DFT results

amorphous InGaZnO4 with an amorphous Al2O3 overlayer, added S atom (bonded to 3 Ga at 2.24 to 2.59 Å and 1 Zn at 2.27 Å; 2.6 Å into the amorphous InGaZnO4 from the interface) at an O vacancy with added S (charge 0; 2.6 Å into the amorphous InGaZnO4 from the interface) in a stack by HSE06 (remark: one small model of the interface) → intrinsic-atomic-orbital (IAO) charge of S (ground state) -0.53 e